| formula | symmetry | theory | superconducting temperature by anisotropic Eliashberg theory in r2SCAN, with any correction for spin-orbit coupling [K] |
|---|---|---|---|
| cubic Zr₃AlC₄ (zirconium aluminum carbide) | No. 221 | anisotropic Eliashberg theory in r2SCAN | 3.3 |